{"compound": "Ru2Si", "space_group": "Pnma, No. 62", "system": "ruthenium-site vacancy", "method": "PBEsol + transition-state theory with r2SCAN vibrations", "remark": "the same calculation in r2SCAN missed its lab check on diffusion in compounds", "log₁₀ of the defect's own diffusivity parallel to a (cm²/s, not multiplied by defect concentration) at 300 °C": -18.8}
{"compound": "TiN(111), with a full layer of O in the places of the next N, and H on one O in three", "system": "reaction O-H* + MoCl5 → O-MoCl4* + HCl at a full inhibitor layer of trimethoxy(propyl)silane (bound by Si(nPr)(OMe)3 + H* → SiC5H13O2* + CH4O; 1.8 per nm²), 1.62 nm² cell", "method": "rev-vdW-DF2//r2SCAN+rVV10", "remark": "not checked against measurements; from a constrained structure, not a true saddle; the adsorbed precursor is ionized, so this holds only at about one per cell", "activation barrier from the adsorbed state [eV]": 1.00}
{"compound": "baddeleyite (ZrO2)", "system": "hydrogen interstitial", "method": "r2SCAN", "Bader charge of the H atom in charge state +1 [e]": 0.59, "Bader charge of the H atom in charge state -1 [e]": -0.50}
{"compound": "one Sb atom on free-standing graphene with a divacancy whose 4 rim atoms are replaced by N", "method": "r2SCAN+rVV10", "remark": "this method missed its lab check", "adsorption energy at the most stable site, relative to the isolated atom (positive = bound) [eV]": 3.59, "transition-state energy for penetration relative to the free atom [eV]": -0.11, "lowest-energy-site energy with respect to bulk antimony [eV]": -0.80, "ΔETS for passing through the sheet (ref. bulk Sb) [eV]": 2.68, "energy change from an adatom on the pristine sheet to the most stable site [eV]": -3.42, "relative energy of the pass-through transition state (zero: adatom on pristine sheet) [eV]": 0.06}
{"compound": "ordered Hf0.5Zr0.5O2", "space_group": "Pc, No. 7", "system": "substitutional nitrogen on the oxygen site adjacent to substitutional magnesium on the hafnium site, ferroelectric orthorhombic phase with alternating (001) planes of Hf and Zr, q = +3, at the O site neighboring 2 Hf at 2.04–2.13 Å and 1 Zr at 2.17 Å", "method": "r2SCAN", "remark": "such values missed their lab check", "initial-state chemical shift of the oxygen 1s binding energy for one atom 1.3 Å from the centre of the defect, referenced to the perfect lattice [eV]": 4.55, "initial-state chemical shift of the oxygen 1s binding energy for one atom 1.5 Å from the centre of the defect, referenced to the perfect lattice [eV]": 4.32, "initial-state chemical shift of the oxygen 1s binding energy for one atom 2.2 Å from the centre of the defect, referenced to the perfect lattice [eV]": 0.22, "initial-state chemical shift of the oxygen 1s binding energy for one atom 2.5 Å from the centre of the defect, referenced to the perfect lattice [eV]": 0.27, "initial-state chemical shift of the oxygen 1s binding energy for one atom 3.1 Å from the centre of the defect, referenced to the perfect lattice [eV]": 0.43, "initial-state ΔEB(O 1s) w.r.t. perfect crystal (one atom at r = 3.2 Å from defect center, 4th highest value of 4 site types at this r) [eV]": -0.04}
{"compound": "the reaction HCN* → CN* + H* on Al/Ni-terminated NiAl(110)", "method": "harmonic transition-state theory on rev-vdW-DF2", "remark": "this method missed its lab check on barriers", "log10(kf/s⁻¹) at 200 °C": 3.6, "log10(kf/s⁻¹) at 300 °C": 5.3, "log10(kf/s⁻¹) at 400 °C": 6.5, "log10 of the reverse reaction rate per site in s⁻¹ at unit coverages and 300 °C": 3.8, "log10 of the reaction probability per gas-surface collision at 300 °C": -1.1}
{"compound": "gaseous Mo(iPrCp)⁺", "system": "triplet, rearranged, cation of: (isopropylcyclopentadienyl)molybdenum", "method": "ωB97X-D3(BJ)", "closest Mo-C distance [angstrom]": 2.089}
{"compound": "adsorbate-free Rh(111)", "system": "C atom (in CH3; bonded to 3 H, and to 3 Rh of the surface) of reacted ZnMe2 (split into CH3Zn (on Rh) and CH3 (on Rh)), adsorbed at an areal density of 1.01/nm²", "method": "RPBE ΔSCF on r2SCAN+rVV10 geometries", "remark": "not checked against measurements; other products may be lower", "core-level C 1s binding-energy shift (relative to C bonded to 3 H and Zn in gaseous ZnMe2, after adding the adsorbate-free surface's work function) [eV]": -0.48}
{"compound": "amorphous Al2O3 surface with F at an areal density of 7.2 atoms/nm²", "system": "Ga atom (in C2H6Ga; bonded to 2 C, and to F of the surface) of reacted GaMe3 (split into C2H6Ga (on F) and CH3 (on Al)), adsorbed at an areal density of 0.90/nm²", "method": "PBEsol ΔSCF on r2SCAN+rVV10 geometries", "remark": "its lab check passed, but had no case like this; one small patch, and a learned potential made the glass; the surface is metastable, as it has a lower form; its calibration, in a metal, may not carry over; other products may be lower", "binding energy Eb of the gallium 2p3/2 level with respect to the vacuum level of the surface without adsorbates (calibrated to one measured line) [eV]": 1125.31}
{"compound": "CuAu-I ordered In0.5Ga0.5As", "space_group": "P-4m2, No. 115", "system": "substitutional tungsten on the gallium site, ordered alloy, lowest-energy configuration for each charge state", "method": "HSE06", "remark": "not checked against measurements", "ΔE^f (q = +1, EF = Ev, hydrostatic, ΔV/V0 = -1.5%) [meV]": 27, "ΔE^f (q = +1, EF = Ev, hydrostatic, ΔV/V0 = +1.5%) [meV]": -25, "strain-induced shift in formation energy under -2% in-plane biaxial strain on (001), q = +1, EF = E_VBM [meV]": 120, "strain-induced shift in formation energy under +2% in-plane biaxial strain on (001), q = +1, EF = E_VBM [meV]": -77, "ΔE_form (-1% strain, uniaxial stress ∥ [100] of tetragonal cell, q = +1, EF at VBM) [meV]": 67, "ΔE_form (+1% strain, uniaxial stress ∥ [100] of tetragonal cell, q = +1, EF at VBM) [meV]": 6}
{"compound": "amorphous In-Ga-Zn oxide (In:Ga:Zn = 3:1:1)", "system": "O atom (bonded to 3 In and 1 Ga; 2.85 Å from the defect) at interstitial H (charge +1; as a hydroxyl; nearest metals In at 2.4 Å, In at 2.5 Å, In at 2.6 Å, Ga at 3.1 Å and In at 3.1 Å)", "method": "r2SCAN", "remark": "such values missed their lab check; a learned potential made the glass; the sign means little, as η is near 1", "oxygen-17 quadrupolar coupling C_Q [MHz]": -1.48, "asymmetry parameter η of the electric field gradient tensor": 0.92}
{"compound": "Si(100)-(2×1), with one H on each dimer atom", "system": "etch step (*Si)2(*SiH)SnF + HF(g) → (*Si)(*SiH)SnF2 + *SiH (HF breaking the Sn-Si back bond; Sn in place of the reacting Si atom), 1.18 nm² cell", "method": "HSE06-D3(BJ)//r2SCAN+rVV10", "remark": "its k-points omit Γ, so the gap may be too wide", "computed thin-slab energy gap before the reaction step, taking surface states into account [eV]": 2.04, "pre-reaction highest occupied energy level of the slab with respect to vacuum [eV]": -5.84, "E_LUMO (slab, before reaction, vs. vacuum) [eV]": -3.80, "computed thin-slab band gap including surface states at the transition state [eV]": 1.97, "computed HOMO–LUMO gap of the thin slab with the reaction products adsorbed, including surface states [eV]": 2.18}
{"compound": "zinc-blende GaAs", "space_group": "F-43m, No. 216", "system": "nitrogen interstitial, -1 charge state, 1 × 10²⁰ defects per cm³, excluding phonon scattering by free carriers", "method": "PBEsol (partly with r2SCAN force constants) + T-matrix and Boltzmann transport", "remark": "the same calculation in r2SCAN missed its lab check on dopants that give free carriers; the defect's scattering is probably a little low; from a small supercell, whose images affect the defect strongly; rough, as it relaxed to another structure than r2SCAN's; that move may be an artifact of one k-point; rough, as its distortion may be an artifact of one k-point", "thermal conductivity (lattice part, 200 K) [W m⁻¹ K⁻¹]": 23.6, "thermal conductivity (lattice part, 400 K) [W m⁻¹ K⁻¹]": 13.9, "thermal conductivity (lattice part, 600 K) [W m⁻¹ K⁻¹]": 9.91}
{"compound": "reaction Ti(N(CH3)2)2* → Ti(CH3NCH2)(N(CH3)2)* + H* on Si-terminated C49-TiSi2(021) (axes a < c < b)", "method": "harmonic transition-state theory on rev-vdW-DF2", "remark": "this method missed its lab check on barriers; the barrier may be too low, as DFT didn't follow the whole path", "log10(kf/s⁻¹) at 200 °C": 4.2, "log10(kf/s⁻¹) at 300 °C": 5.5, "log10(kf/s⁻¹) at 400 °C": 6.4, "log10 of the reverse reaction rate per site in s⁻¹ at unit coverages and 300 °C": 4.8}
{"compound": "bare Mo(110)", "system": "reaction Ru(tmm)(CO)3 → C7H5O3Ru* + H* (by C-H scission; Ru(tmm)(CO)3 = tricarbonyl(trimethylenemethane)ruthenium) at a full inhibitor layer of 3-hexyne (bound by hexyne → C6H9* + ½ H2; 3.3 per nm²), 1.54 nm² cell", "method": "r2SCAN+rVV10", "QTAIM charge of the reacting Mo atom at the transition state [e]": 0.17, "QTAIM charge of the reacting C atom at the transition state [e]": -0.63, "QTAIM charge of the reacting H atom at the transition state [e]": -0.13}
{"compound": "the gas-phase reaction Ru(EtCp)(dmpd) → Ru(cyclo[C(CH2)CHCHCHCH])(dmpd) + CH3", "system": "dmpd: 2,4-dimethylpentadienyl", "method": "a collision-limit estimate on ωB97M-V//PBE0-D3(BJ) with Lindemann falloff", "remark": "not checked against measurements", "log₁₀ kub (s⁻¹), upper bound at T = 300 °C and p(N2) = 100 Pa": -11.9}